Computed values

Task: estimate the DFT-PBEsol result for BaPb3F8 in Pm-3m.
Answer: E_form -2.75 eV atom⁻¹